DFT results

formula; space group; case; functional; result
Al4BNP4; R3m; -; optB88-vdW; calculated smallest direct gap 0.634 eV
hexagonal ordered Na0.5Li0.5O; P-6m2; -; hybrid DFT (HSE06); calculated smallest direct gap 4.445 eV
Mg3Ir2Cu; Cmmm; -; PET-OMat-S (machine-learned potential); bulk modulus 117 GPa
trigonal Ru4TaCN4; P3m1; -; DFT (r2SCAN); "density 10.33 g/cm³; mean distance to the nearest neighbour 2.063 Å; lattice constant a 2.923 Å; lattice constant c 14.19 Å; mean distance from the Ru site to its 6 nearest neighbours 2.242 Å"
tetragonal HgMg4SeTe4; I-4; -; DFT (PBEsol); volume 32 Å³ per atom
tetragonal intermetallic ScZr2Al; P4/mmm; -; DFT (r2SCAN); "elastic constant C13 71.96 GPa; elastic constant C33 114.4 GPa; elastic constant C44 62.59 GPa; Poisson's ratio (Hill average) 0.319; longitudinal speed of sound in a polycrystal 5.242 km/s; transverse speed of sound in a polycrystal 2.704 km/s"
hexagonal InGaO3; P63/mmc; -; PET-OMAD-S (machine-learned potential); bulk modulus 179 GPa
tetragonal barium hafnium oxide Ba3Hf2O7; I4/mmm; +1.5% biaxial strain parallel to (100); DFT (r2SCAN); "energy relative to the unstrained cell 6.157 meV/atom; mean in-plane stress, positive in tension 4.000 GPa"
tetragonal ordered Ge0.375Si0.625; P-4m2; +2.4% biaxial strain parallel to (110); GFN1-xTB (tight binding); volume 23 Å³ per atom
α-SnS; Pnma; -1.5% strain applied along the [010] axis; DFT (PBEsol); lowest optical phonon at the zone centre (negative if imaginary) 38.46 cm⁻¹
cubic intermetallic MgZrIrAl; F-43m; -; DFT (r2SCAN); bulk modulus 151 GPa
tetragonal intermetallic MoPd8; I4/mmm; -; EAM (force field); lowest optical phonon at the zone centre (negative if imaginary) 103.6 cm⁻¹
MgIn2Se3S; P1; -; DFT (PBEsol); "hole mass (harmonic mean over directions) 0.353 m_e; shear modulus (Hill average) 15.08 GPa; Young's modulus (Hill average) 38.51 GPa; highest zone-centre vibration of the computed cell 324.9 cm⁻¹; energy of mixing from MgIn2Se4 and MgIn2S4 in the I-4 structure 1.560 meV/atom; Poisson's ratio (Hill average) 0.277"
rhombohedral Al3GaBSb5; R3m; -; DFT (r2SCAN); density of states within about 0.2 eV of the Fermi level 0.029 states/eV per atom
orthorhombic F; Cmce; 2 GPa; DFT (LDA); volume 10 Å³ per atom
rhombohedral CdSrAsI; R-3m; -1% biaxial strain parallel to (0001); r2SCAN+D3(BJ); lowest optical phonon at the zone centre (negative if imaginary) 29.10 cm⁻¹
hexagonal tantalum tin selenide TaSnSe2; P-6m2; -1.5% strain applied along the [1-100] axis; rev-vdW-DF2; volume 24 Å³ per atom
monoclinic AcLaLi4KCsAs4; Cm; -; DFT (r2SCAN); volume 27 Å³ per atom
tetragonal intermetallic YPtAuAg; I-4m2; -0.5% strain applied along the [001] axis; hybrid DFT (HSE06); "density of states within about 0.2 eV of the Fermi level 0.344 states/eV per atom; mean Fermi velocity 6.358 10⁵ m/s; energy relative to the unstrained cell 0.213 meV/atom; uniaxial stress, positive in tension -0.628 GPa"
Hf3CN2; I4/mmm; -; DFT (r2SCAN); energy of formation -1.7 eV per atom
tetragonal intermetallic MnPtNi2; P4/mmm; -; DFT (LDA); volume 12 Å³ per atom
Heusler ZnNi2Ge; -; -; HSEsol; calculated band gap 0.0 eV
rhombohedral intermetallic Ca2Rh3Li; R-3m; -; DFT (PBEsol); net moment 0.1 μB per atom
BaSrZn2SiSn; P3m1; -; vdW-DF2; calculated band gap 0.0 eV